formula & space group & case & method & remark & result \\
\hline
Cl2 F6 Fe1 & R$\bar{3}$ & - & PBEsol+SOC & - & electronic density of states near the Fermi level (within about 0.2 eV) 0.554 states/eV per atom; largest on-site spin moment 2.240 Bohr magnetons; maximum absolute m$_{orb}$ over all atomic sites 0.112 Bohr magnetons \\
Ni1 Si3 Ti1 & Cmmm & - & hybrid DFT (HSE06) & - & electronic density of states near the Fermi level (within about 0.2 eV) 0.194 states/eV per atom \\
Ga5 Mg1 Pt4 & Cm & [001] axis strained uniaxially by +1% & DFT (r2SCAN) & - & electronic density of states near the Fermi level (within about 0.2 eV) 0.244 states/eV per atom; strain energy E$_s$ 0.630 meV/atom; uniaxial stress (+ tensile, − compressive) 1.238 GPa \\
Ge2 W1 & P6$_2$22 & - & BEEF-vdW & - & electronic density of states near the Fermi level (within about 0.2 eV) 0.338 states/eV per atom \\
Al1 Mo1 V2 & P4$_2$/mmc & [110] axis strained uniaxially by -0.5% & DFT (LDA) & - & electronic density of states near the Fermi level (within about 0.2 eV) 1.464 states/eV per atom \\
Al4 Au1 Ni1 & P3m1 & - & DFT (r2SCAN) & doubtful & electronic density of states near the Fermi level (within about 0.2 eV) 0.326 states/eV per atom \\
Ca3Zn3Cd & Imm2 & - & DFT (PBEsol) & - & electronic density of states near the Fermi level (within about 0.2 eV) 0.735 states/eV per atom \\
Mg3 Pd2 Y1 & P6/mmm & in the YNi$_2$Mg$_3$ lattice & DFT (PBEsol) & - & electronic density of states near the Fermi level (within about 0.2 eV) 0.559 states/eV per atom \\
Gd3 Pb7 & Cmmm & - & HSEsol & - & electronic density of states near the Fermi level (within about 0.2 eV) 0.366 states/eV per atom; degree of spin polarisation around E$_F$ -2.14 %; largest on-site spin moment 7.169 Bohr magnetons \\
Al2 Ga2 Lu1 & I4/mmm & +2% equibiaxial strain in (001) & r²SCAN+D3(BJ) & - & electronic density of states near the Fermi level (within about 0.2 eV) 0.442 states/eV per atom \\
Mn2AgSnS4 & I-42m & - & DFT (r2SCAN) & - & electronic density of states near the Fermi level (within about 0.2 eV) 0.567 states/eV per atom; largest on-site spin moment 4.075 Bohr magnetons \\
Hf4FeCu3 & Pmmm & +1.6% biaxial strain in the (001) plane & DFT (r2SCAN) & doubtful: a missing or small moment may come from starting with too little spin, or none & electronic density of states near the Fermi level (within about 0.2 eV) 0.966 states/eV per atom \\
K2 N2 Ti1 & P$\bar{3}$m1 & - & optB86b-vdW & - & electronic density of states near the Fermi level (within about 0.2 eV) 0.460 states/eV per atom \\
Mn5 Ni1 & P4/mmm & - & DFT (r2SCAN) & doubtful & electronic density of states near the Fermi level (within about 0.2 eV) 0.940 states/eV per atom; degree of spin polarisation around E$_F$ -4.50 %; largest on-site spin moment 2.537 Bohr magnetons \\
Ba2RuCoO6 & C2/m & on the lattice of Sr2RuCoO6 & DFT (r2SCAN) & - & electronic density of states near the Fermi level (within about 0.2 eV) 0.530 states/eV per atom; degree of spin polarisation around E$_F$ 11.75 %; largest on-site spin moment 2.979 Bohr magnetons \\
Mo4 Nb5 & P$\bar{3}$m1 & - & DFT (r2SCAN) & - & electronic density of states near the Fermi level (within about 0.2 eV) 0.622 states/eV per atom; shear modulus (VRH average) 72.39 GPa; E$_{VRH}$ 195.4 GPa; Hill-averaged Poisson ratio 0.350; longitudinal wave velocity of the polycrystalline aggregate 5.800 km/s; polycrystalline transverse sound velocity 2.788 km/s \\
Nb2NiBi & P21/m & - & DFT (PBEsol) & - & electronic density of states near the Fermi level (within about 0.2 eV) 0.839 states/eV per atom; shear modulus (VRH average) 33.57 GPa; E$_{VRH}$ 93.59 GPa; Hill-averaged Poisson ratio 0.394; longitudinal wave velocity of the polycrystalline aggregate 4.266 km/s; polycrystalline transverse sound velocity 1.784 km/s \\
Al7 Ba2 Sn1 & P$\bar{4}$m2 & in the Ba$_2$Ga$_7$Sn lattice & DFT (PBEsol) & - & electronic density of states near the Fermi level (within about 0.2 eV) 0.295 states/eV per atom \\
Ca2 Cu3 Zn1 & R$\bar{3}$m & - & hybrid DFT (HSE06) & - & electronic density of states near the Fermi level (within about 0.2 eV) 0.350 states/eV per atom \\
Ag1 Cu1 Ga3 Ni3 & Pmm2 & - & SCAN & - & electronic density of states near the Fermi level (within about 0.2 eV) 0.472 states/eV per atom \\
Co2 Ga2 Ge1 & P$\bar{3}$m1 & +2% equibiaxial strain in (0001) & N12 & - & electronic density of states near the Fermi level (within about 0.2 eV) 0.692 states/eV per atom; strain energy E$_s$ 9.647 meV/atom; average in-plane stress (σ$_{xx}$ + σ$_{yy}$)/2 (tensile > 0) 5.895 GPa \\
C4 Si1 Ta2 V1 & P3m1 & - & hybrid DFT (HSE06) & - & electronic density of states near the Fermi level (within about 0.2 eV) 0.155 states/eV per atom \\
C2 Os1 U2 & I4/mmm & +3.6% equibiaxial strain in (001) & DFT (LDA) & - & electronic density of states near the Fermi level (within about 0.2 eV) 1.665 states/eV per atom; largest on-site spin moment 0.000 Bohr magnetons; strain energy E$_s$ 45.49 meV/atom; average in-plane stress (σ$_{xx}$ + σ$_{yy}$)/2 (tensile > 0) 13.35 GPa \\
Al3 Y2 & Cmcm & - & HISS & - & electronic density of states near the Fermi level (within about 0.2 eV) 0.630 states/eV per atom \\
Ga8Pb & I4/mmm & - & SOGGA & doubtful & electronic density of states near the Fermi level (within about 0.2 eV) 0.407 states/eV per atom \\
Hf1 Se6 Ti1 V1 & P3m1 & - & PBEsol+SOC & - & electronic density of states near the Fermi level (within about 0.2 eV) 0.377 states/eV per atom; largest on-site spin moment 1.211 Bohr magnetons; maximum absolute m$_{orb}$ over all atomic sites 0.014 Bohr magnetons \\
SrMg2Hg2 & I4/mmm & +0.8% biaxial strain in the (100) plane & DFT (r2SCAN) & - & electronic density of states near the Fermi level (within about 0.2 eV) 0.525 states/eV per atom \\
Co3CuIn2 & P3m1 & - & HISS & - & electronic density of states near the Fermi level (within about 0.2 eV) 0.182 states/eV per atom; degree of spin polarisation around E$_F$ 22.62 %; largest on-site spin moment 2.364 Bohr magnetons \\
Ir5NiCu4 & P3m1 & - & DFT (r2SCAN) & - & electronic density of states near the Fermi level (within about 0.2 eV) 1.026 states/eV per atom \\
Ge1 Sb1 Zr6 & Pm$\bar{3}$ & - & DFT (LDA) & - & electronic density of states near the Fermi level (within about 0.2 eV) 1.285 states/eV per atom \\
Au3 Cu3 Pt2 & P2/m & 67% unlike-species pairs, P2/m ordering & DFT (LDA) & - & electronic density of states near the Fermi level (within about 0.2 eV) 0.350 states/eV per atom \\
Zr2Mo2CrC5 & R3m & - & BEEF-vdW & - & electronic density of states near the Fermi level (within about 0.2 eV) 0.305 states/eV per atom; degree of spin polarisation around E$_F$ 8.93 %; largest on-site spin moment 2.042 Bohr magnetons \\